Calculated properties

Sn3Si11C2 (P3m1) by PBEsol -> bulk modulus B 88 GPa
Hf8Sn (I4/mmm) by PBEsol -> bulk modulus B 111 GPa
ordered ZnSe₀.₄Te₀.₆ (Imm2, orthorhombic) by Stillinger-Weber (force field) -> bulk modulus B 69 GPa
GeNSc₂ (P6₃/mmc, hexagonal) by PET-OMat-S (machine-learned potential) -> bulk modulus B 113 GPa
BaSSeZn (P2/m, monoclinic) by r2SCAN -> bulk modulus B 27 GPa
TiNbGaC (P-6m2) by HSE06 -> bulk modulus B 180 GPa
Al₄As₂NP (I4̄2m, tetragonal) by GFN1-xTB (tight binding) -> bulk modulus B 73 GPa
Be3Mn4Si3O12S (P-43n) by r2SCAN (remark: not the ground state) -> bulk modulus B 126 GPa [measured: bulk modulus 111 GPa (helvite, single crystal, single-crystal compression)]
Rh₃SbZn₂ (P3̄m1, trigonal) by PBEsol -> bulk modulus B 193 GPa
BaGaMgSn₂ (I4̄m2, tetragonal) by PET-OMAD-S (machine-learned potential) -> bulk modulus B 37 GPa
Ba₂O₆ScTi (Fm3̄m, cubic) by r2SCAN -> bulk modulus B 151 GPa
As₂BeCs₄ (R3̄m, rhombohedral) by PBEsol -> bulk modulus B 14 GPa
Zr2WGe2 (P4/mbm) by PET-OMAD-S (machine-learned potential) -> bulk modulus B 160 GPa
AlO₃Sc perovskite (Pnma, orthorhombic) by PBEsol -> bulk modulus B 219 GPa [measured: bulk modulus 218 GPa (orthorhombic perovskite, 298 K)]
IrMgZn (Imma, orthorhombic) by PBEsol -> bulk modulus B 142 GPa
TiCuAl (P-6m2) by EAM (force field) (remark: doubtful: it relaxed to a cell whose proportions differ from the given one's by over 8%) -> bulk modulus B 57 GPa
C₂CrN₂Ni₅ (Cm, monoclinic) by SevenNet-0 (machine-learned potential) (remark: doubtful: it relaxed to a cell whose proportions differ from the given one's by over 8%) -> bulk modulus B 166 GPa
Al₇Cu₂Ni₃Pt₂ (Amm2, orthorhombic) by PET-OMat-S (machine-learned potential) -> bulk modulus B 152 GPa
HfMo₄N₄Ti₃ (I4mm, tetragonal) by PBEsol -> bulk modulus B 267 GPa
MoNbSe₄ (Pmma, orthorhombic) by r2SCAN+D3(BJ) -> bulk modulus B 48 GPa
BaRa₃Te₄ (Pm3̄m, cubic) by HSEsol+SOC -> bulk modulus B 31 GPa
K₃Li₂Na₂RbTe₄ (Fmm2, orthorhombic) by PET-OMat-S (machine-learned potential) -> bulk modulus B 17 GPa
MnPd4Pt (C2/m) by r2SCAN (remark: not the ground state) -> bulk modulus B 182 GPa
MoZn₂Zr₃ (Cmmm, orthorhombic) by HSE06 -> bulk modulus B 118 GPa
Br₄CsH₂K (I422, tetragonal) by PET-MAD-S 1.6 (machine-learned potential) -> bulk modulus B 12 GPa
Ba₃Cu₄Sb₄ (C2/m, monoclinic) by PBEsol -> bulk modulus B 55 GPa
SrCaNH (Imma) by r2SCAN -> bulk modulus B 52 GPa
AgF₄Pd (P2₁/c, monoclinic) by SevenNet-l3i5 (machine-learned potential) -> bulk modulus B 37 GPa
HgIrMoNi (I4/mmm, tetragonal) by HSE06 -> bulk modulus B 204 GPa
Ru₄ScSn₃ (I4/mmm, tetragonal) by PET-OMat-S (machine-learned potential) -> bulk modulus B 172 GPa
NbMnRuIr (F-43m) by r2SCAN -> bulk modulus B 237 GPa
Ga₃In₅S₂Se₆ (P3m1, trigonal) by rVV10 -> bulk modulus B 29 GPa